- MoLi$_4$O$_5$ [Cc, No. 9]: r2SCAN+rVV10 calculated band gap E$_g$ 2.9 eV
- AlAgGeSe$_4$ [I$\bar{4}$, No. 82]: an optimally tuned hybrid with spin-orbit coupling calculated band gap E$_g$ 3.0 eV; vs experimental value: AlAgGeSe4 (phase not stated): optical gap = 2.02 eV (298 K)